Computed values

formula; symmetry; system; functional; result
Ba3V4O13; C2/c; -; r²SCAN; "mass density 4.05 g/cm3; formation energy with respect to competing phases 2 meV per atom; cohesive energy per atom 6.04 eV per atom"
Ca3Al3N5; P-1; neutral Al vacancy, Al-rich; r²SCAN; ΔEf 7.76 eV
cubic double perovskite strontium aluminum tantalate; -; -; an optimally tuned hybrid (PBE-based, with a spin-orbit correction); calculated difference between the minimum direct gap and the fundamental gap with the optimally tuned hybrid functional 0.00 eV
Au₃SnP₇; P2₁/m; -; r²SCAN; "mass density 7.19 g/cm3; formation energy with respect to competing phases -9 meV per atom; cohesive energy per atom 3.52 eV per atom"
Ti₆NbRh₅; Immm; -; r²SCAN; bulk modulus B 196 GPa
Ti4Al3C6; P63/mmc; -; r²SCAN; minimum site-exchange energy of two unlike atoms 1.87 eV
LiSc₄O₅; I4/m; -; r²SCAN+rVV10; "elastic shear modulus 118 GPa; Young modulus 290 GPa"
Hf₄Rh₅Ir; Cmmm; -; r²SCAN; "mass density 14.21 g/cm3; formation energy with respect to competing phases 108 meV per atom; cohesive energy per atom 6.84 eV per atom; density of states at the Fermi level 0.66 per eV per atom"